NdNi2P2 (I4/mmm) / DFT-PBEsol (remark: doubtful) / DOS within ~0.4 eV of EF 1.462 states/eV per atom
PbFCl-type NdSeF / hybrid DFT (HSE06) / computed largest eigenvalue gap in the neighborhood of the Fermi level 1.614 eV / computed electronic gap between occupied and empty levels 1.614 eV / maximum spin magnetic moment on a single atom 2.950 μ_B